PET-MAD-S 1.6 (machine-learned potential) gives the GaIn3Te4 (100) surface (I-42m) (12.4 Å thick) a surface energy of 0.17 J/m2.
DFT-PBE gives the BAl2P2As (100) surface (Imm2) (7.3 Å thick) (remark: doubtful: it includes the strain energy of another functional's geometry) a surface energy of 0.86 J/m2.
PET-OMAD-S (machine-learned potential) predicts that the HfP (001) surface (Fm-3m) (10.5 Å thick) has a surface energy of 0.79 J/m2.
rSCAN gives the (110) surface of In2Si2O7 (C2/m) (15.7 Å film) (remark: doubtful: it includes the strain energy of another functional's geometry) a surface energy of 1.07 J/m2.
LAK predicts that the (11-20) surface of CdZnSeTe (P3m1) (4.3 Å film) (remark: doubtful: it includes the strain energy of another functional's geometry) has a surface energy of 0.15 J/m2.
r²SCAN+D3(BJ) predicts that the (100) surface of Zn5S2Se2Te (Imm2) (4.0 Å film) (remark: doubtful: it includes the strain energy of another functional's geometry) has a surface energy of 0.47 J/m2.
r²SCAN+rVV10 predicts that the Ru2P (111) surface (Fm-3m) (6.3 Å thick) (remark: doubtful: it includes the strain energy of another functional's geometry) has a surface energy of 2.20 J/m2.
DFT-PBE gives the Al2GaP3 (11-20) surface (P3m1) (5.8 Å thick) (remark: doubtful: it includes the strain energy of another functional's geometry) a surface energy of 0.90 J/m2.
DFT-PBEsol predicts that the (010) surface of Cu2Al3 (C2/m) (13.1 Å film) has a surface energy of 1.23 J/m2.
MACE-MPA-0 (machine-learned potential) gives the D022 Ga3Nb (100) surface (9.4 Å thick) a surface energy of 1.47 J/m2.
revPBE gives the (100) surface of AuCuSn8 (C222) (10.0 Å film) (remark: doubtful: it includes the strain energy of another functional's geometry) a surface energy of 0.51 J/m2.
DFT-PBEsol predicts that the NiRu (100) surface (C2/m) (4.2 Å thick) (remark: doubtful: it includes the strain energy of another functional's geometry) has a surface energy of 2.69 J/m2.
MACE-MPA-0 (machine-learned potential) gives the W5Mo (010) surface (Cmmm) (20.2 Å thick) a surface energy of 3.21 J/m2.
DFT-PBEsol predicts that the (11-20) surface of alpha-Ta2C (P-3m1) (7.7 Å film) has a surface energy of 3.80 J/m2.
SevenNet-0 (machine-learned potential) predicts that the SnZnNa2O4 (010) surface (C2/m) (7.9 Å thick) has a surface energy of 1.12 J/m2.
PET-OMAD-S (machine-learned potential) predicts that the GaCuBaP2 (100) surface (I-4m2) (4.0 Å thick) has a surface energy of 0.69 J/m2.
DFT-r2SCAN gives the delafossite InCuO2 (11-20) surface (6.7 Å thick) a surface energy of 1.05 J/m2.
PW91 gives the CsCl-type RuSc (110) surface (18.2 Å thick) (remark: doubtful: it includes the strain energy of another functional's geometry) a surface energy of 1.83 J/m2.
DFT-PBE gives the Zn4BeSe5 (100) surface (I-4m2) (5.9 Å thick) a surface energy of 0.36 J/m2.
MACE-MPA-0 (machine-learned potential) predicts that the (110) surface of NbO (Pm-3m) (9.9 Å film) has a surface energy of 2.09 J/m2.
MACE-MPA-0 (machine-learned potential) gives the Mn2Sb (100) surface (P4/nmm) (5.8 Å thick) (remark: not the ground state) a surface energy of 1.09 J/m2.
SevenNet-l3i5 (machine-learned potential) predicts that the perovskite TiCaO3 (100) surface (Pnma) (8.2 Å thick) has a surface energy of 0.95 J/m2.
DFT-PBE gives the GaAs (110) surface (6.1 Å thick) a surface energy of 0.60 J/m2. In experiments on the (110) surface of GaAs (F-43m), the surface energy is 0.87 J/m² ((110) face, fracture energy, fracture experiments).
DFT-PBEsol gives the Mo2N (10-11) surface (R-3m) (9.8 Å thick) a surface energy of 2.60 J/m2.
EAM (force field) predicts that the B2 AlNi (110) surface (10.0 Å thick) has a surface energy of 1.89 J/m2.
DFT-r2SCAN gives the BaNaP (10-10) surface (P-62m) (13.6 Å thick) a surface energy of 0.64 J/m2.
PET-OMat-S (machine-learned potential) gives the body-centered cubic Au (110) surface (4.6 Å thick) a surface energy of 0.77 J/m2. In experiments on Au (Fm-3m), the mean surface energy is 1.4 J/m² (solid-vapor).
DFT-PBE predicts that the In2Sc2YN5 (010) surface (Imm2) (9.2 Å thick) (remark: doubtful: it includes the strain energy of another functional's geometry) has a surface energy of 0.91 J/m2.
PET-OMat-S (machine-learned potential) gives the (11-20) surface of NbVN2 (P-6m2) (5.7 Å film) a surface energy of 2.11 J/m2.
r²SCAN+D3(BJ) predicts that the AgAu4 (001) surface (Immm) (7.4 Å thick) (remark: doubtful: it includes the strain energy of another functional's geometry) has a surface energy of 1.41 J/m2.
DFT-PBEsol predicts that the Cu2Sb-type AlMnGe (100) surface (P4/nmm) (7.7 Å thick) has a surface energy of 1.64 J/m2.
PET-OMAD-S (machine-learned potential) predicts that the hexagonal CdSe (10-10) surface (7.4 Å thick) has a surface energy of 0.29 J/m2.